Simulation summary

With LDA, we obtain for SbBN2 (space group Cmm2) a D(E) averaged from about 0.2 eV below to about 0.2 eV above E_F of 0.376 states/eV per atom and an average electron speed at the Fermi level of 4.457 10⁵ m/s.